DFT results

We ran r2SCAN meta-GGA on BaPdZn6 (P4/mmm) and found that its resistivity × MFP, worst axis is 22.0 ×10⁻¹⁶ Ω m².
We ran r2SCAN meta-GGA on Au5SnGe (P4/mmm) and found that its resistivity × MFP, worst axis is 16.7 ×10⁻¹⁶ Ω m².
We ran r2SCAN meta-GGA on RuNb4S8 (P63/mmc) and found that its resistivity × MFP, worst axis is 58.2 ×10⁻¹⁶ Ω m².
When Ag2Pt3Se8 (C2/m) is calculated with r2SCAN meta-GGA, the resistivity × MFP, worst axis is 107 ×10⁻¹⁶ Ω m².
We ran r2SCAN meta-GGA on ScNiP (P21/m) and found that its resistivity × MFP, worst axis is 112 ×10⁻¹⁶ Ω m².
When La5IrSe4 (I4/mmm) is calculated with r2SCAN+rVV10, the resistivity × MFP, worst axis is 46.7 ×10⁻¹⁶ Ω m².
When MnFe3 (P63/mmc) is calculated with r2SCAN meta-GGA, the resistivity × MFP, worst axis is 18.0 ×10⁻¹⁶ Ω m² and the charge-current spin polarization Pj is 2 %.
When Cr2TaSe6 (C2/m) is calculated with r2SCAN+rVV10, the resistivity × MFP, worst axis is 109 ×10⁻¹⁶ Ω m² and the charge-current spin polarization Pj is 4 %.
We ran r2SCAN+rVV10 on NbTeSe (R3m) and found that its resistivity × MFP, worst axis is 653 ×10⁻¹⁶ Ω m² and its charge-current spin polarization Pj is -3 %.
We ran r2SCAN meta-GGA on Fe3GeC (C2/c) and found that its resistivity × MFP, worst axis is 80.3 ×10⁻¹⁶ Ω m².
When Y2MgRh2 (C2/c) is calculated with r2SCAN meta-GGA, the resistivity × MFP, worst axis is 25.6 ×10⁻¹⁶ Ω m².
We ran r2SCAN meta-GGA on Sr2Ag2Ge (C2/m) and found that its resistivity × MFP, worst axis is 115 ×10⁻¹⁶ Ω m².